cubic Cs2SrCoF6 in #225 was studied in HSE06 hybrid DFT, where its sizes of the largest moments within atomic spheres (Co) equals 2.68 μB.

tetragonal SrCdMnF6 in #102 was studied in HSE06 hybrid DFT, where its sizes of the largest moments within atomic spheres (Mn) equals 4.29 μB.

triclinic K2Cu(SeO4)2 in #2 was studied in HSE06 hybrid DFT, where its sizes of the largest moments within atomic spheres (Cu) equals 0.76 μB.

SrCuH2F8 in P-1 was studied in HSE06 hybrid DFT, where its sizes of the largest moments within atomic spheres (Cu) equals 0.58 μB and its sizes of the largest moments within atomic spheres (F) equals 0.16 μB.

triclinic K2Fe(SeO4)2·2H2O in #2 was studied in HSE06 hybrid DFT, where its sizes of the largest moments within atomic spheres (Fe) equals 3.50 μB.

tetragonal Rb2MnCl4F2 in #139 was studied in HSE06 hybrid DFT, where its sizes of the largest moments within atomic spheres (Mn) equals 2.70 μB.

triclinic V9Sb7O32 in #2 was studied in HSE06 hybrid DFT, where its sizes of the largest moments within atomic spheres (V) equals 1.54 μB.

Within HSE06 hybrid DFT, Na2Li2NiF6 in P-31m is found to have a sizes of the largest moments within atomic spheres (Ni) of 1.77 μB.